Simulation summary

compound, symmetry, case, functional, remark, result, experiment
tetragonal TlAgMgHgSe4, I-4, "neutral vacant thallium site, Tl-rich conditions", DFT (r2SCAN), -, formation energy 3.05 eV, -
monoclinic V7Te10, C2/m, (4 0 -1)-oriented surface, r²SCAN+rVV10, -, surface energy 0.80 J/m², -
orthorhombic AgGaS2, -, -, HSE06+D3, -, formation energy -0.62 eV per atom, "AgGaS2 (I-42d): formation enthalpy -302.8 kJ/mol (298 K, EMF)"
monoclinic BaGa4O7, C2/c, -, DFT (r2SCAN), -, shear modulus 37 GPa; Young's modulus 99 GPa, -
cubic Ni2NbIn, Fm-3m, -, DFT (r2SCAN), -, calculated band gap 0.00 eV, -
hexagonal TiO, P-62m, -, DFT (PBEsol), -, calculated band gap 0.00 eV, -
trigonal Fe4NiSi3, P-31m, -, DFT (r2SCAN), -, volume 11.3 Å³ per atom, -
LiNi12IrO14, R-3, -, r²SCAN+U, -, formation energy -1.21 eV per atom, -
monoclinic Ca2La2NiO7, Pc, -, HSEsol, -, volume 12.5 Å³ per atom, -
orthorhombic Cs5RbPtTe2, Pnma, (0 1 1)-oriented surface, r²SCAN+rVV10, perhaps lowered by a distortion, surface energy 0.26 J/m², -
Sr23CdSi8O40, P4, -, DFT (r2SCAN), -, density 4.74 g/cm³; energy above competing phases 18 meV/atom; cohesive energy 5.84 eV/atom, -
monoclinic NaSrScMoO6, Pc, -, DFT (r2SCAN), -, shear modulus 79 GPa; Young's modulus 200 GPa, -
monoclinic Sm2Ti2O7, P21, -, DFT (r2SCAN), -, density 6.34 g/cm³; energy above competing phases -26 meV/atom, -
orthorhombic Ba2CeCdO5, Ima2, -, DFT (r2SCAN), -, shear modulus 33 GPa; Young's modulus 89 GPa, -
rhombohedral GaSiS, R-3m, -, optB86b-vdW, -, density 3.33 g/cm³; energy above competing phases 26 meV/atom, -
Zr32O9N27, R-3m, (0001) surface, DFT (r2SCAN), -, work function 4.54 eV, -
LiScAg2, Fm-3m, -, DFT (r2SCAN), -, magnetic moment 0.00 μB per atom, -
monoclinic Rb4NaVWO4F8, Cm, -, r²SCAN+rVV10, -, depth of the self-trapped hole's level 2.72 eV; hole self-trapping energy 1.15 eV, -
triclinic Li2VF6, P-1, -, hybrid DFT (HSE06), -, calculated least direct gap 2.85 eV, -
PbHfO3, Pbam, -, DFT (r2SCAN), -, formation energy -2.76 eV per atom, -
Mg2As2O7, C2, (110) surface, DFT (r2SCAN), -, surface energy 0.62 J/m², -
orthorhombic Bi3SbS6, Pmc21, -, r²SCAN+D4, -, magnetic moment 0.00 μB per atom, -
orthorhombic CaFe4(AsO4)2(SO4)4, Fddd, -, r²SCAN+rVV10, -, formation energy -1.61 eV per atom, -
ZrTe2O8, C2/c, -, DFT (r2SCAN), -, density 5.71 g/cm³; energy above competing phases 59 meV/atom; cohesive energy 4.66 eV/atom, -
triclinic Ba2GeSi7O18, P1, -, DFT (r2SCAN), -, magnetic moment 0.00 μB per atom, -
Dy14In2O23(O2), P1, -, "derived from HSE06, and from the study of self-trapping (r²SCAN, with the carrier's self-interaction removed), with any spin-orbit correction", 4f levels left out, "calculated band gap, with any spin-orbit shift, less the depth of the self-trapped hole's level 2.26 eV", -
Tb4Y6Te15, C2/m, -, hybrid DFT (HSE06), 4f levels left out, calculated least direct gap 1.78 eV; calculated band gap with spin-orbit coupling 0.99 eV, -
monoclinic Tl9GaTi3O12, Pm, -, "the study of doping limits (r²SCAN, against HSE06's band edges)", -, p-type doping limit above the valence-band top 1.14 eV; n-type doping limit below the conduction-band bottom 0.88 eV; lower doping limit 0.88 eV, -
monoclinic Nb22Se5S6, C2/m, -, DFT (r2SCAN), -, shear modulus 55 GPa; Young's modulus 139 GPa, -
orthorhombic CsAg7Bi8F32, Immm, (0 1 1)-oriented surface, DFT (r2SCAN), -, surface energy 0.36 J/m², -
MgAl2SiP4, I-42m, (103) surface, DFT (r2SCAN), -, surface energy 1.05 J/m², -
triclinic Na7CaSi8O7N9, P1, -, hybrid DFT (HSE06), -, calculated least direct gap 4.55 eV, -